{"compound": "Ti₅Mo", "space_group": "P-1, No. 2", "system": "species: CH4", "method": "r²SCAN", "energy given off on taking up CH4 [eV per molecule]": 4.62, "mass that the first step takes up as CH4 [%]": 3.6}